Simulation summary

Task: estimate the r2SCAN on HSE06 geometries result for Ge on Al's site next to Ge on Al's site in alpha-Al2O3 (space group R-3c) (charge +1, spin 1/2, about C3 symmetry, nucleus: O with 3 Al at 1.85 to 2.00 Å and 1 Ge at 1.89 Å, 1.89 Å from the atom with the most spin, mean of 3 alike) (remark: this charge is never the stable one; in a test radical the isotropic part was over 25% off the all-electron value).
Answer: isotropic ¹⁷O hyperfine coupling a -125 MHz and axial ¹⁷O hyperfine coupling b (A∥ = a + 2b) -18.6 MHz